Computed values

| crystal | symmetry | case | method | result | expt. |
|---|---|---|---|---|---|
| PbSnO2 | No. 74 | 2D sheet, 1L | rev-vdW-DF2 | electron affinity 2.43 eV | - |
| (100)-oriented RuNiAl3 surface | No. 107 | t_film = 6.1 Å | DFT-r2SCAN | work function 3.97 eV | - |
| Li2AuGa | No. 216 | - | DFT (LDA) | density of states within about 0.2 eV of the Fermi level 0.298 states/eV per atom; mean Fermi velocity 10.27 10⁵ m/s | - |
| (11-20)-oriented ordered ZnSe0.5Te0.5 surface | No. 160 | t_film = 8.3 Å | DFT-r2SCAN | calculated smallest direct gap 2.214 eV | bulk ZnSe0.5Te0.5 (alloy, F-43m): band gap = 2.12 eV |